Computed values

At the r2SCAN meta-GGA level, Hf₆IrBi₂ [P6̄2m] shows a plasma frequency of 3.48 eV, a root mean square (RMS) electron velocity on the Fermi surface of 4.50 ×10⁵ m/s, an interconnect figure of merit ρλ of 18.5 ×10⁻¹⁶ Ω m², an ω<sub>p</sub>,min of 1.88 eV, a maximum plasma frequency of 5.40 eV and a figure of merit ρλ along the optimal transport axis of 7.77 ×10⁻¹⁶ Ω m².